Simulation summary

We ran r2SCAN on a (010) slab of Ta$_{3}$Mo (#71) (9.2 Å film) and found that its density of states N(E) averaged over approximately E$_{F}$ ± 0.2 eV is 0.997 states/eV per atom.